DFT results

rev-vdW-DF2 predicts that atomic Br adsorbed on Al-terminated Al3Ta(110) precovered with 6.5 Al per nm² (1.4 nm² cell) has a d_min(Br–Al), adsorbate Br to surface Al of 2.67 Å.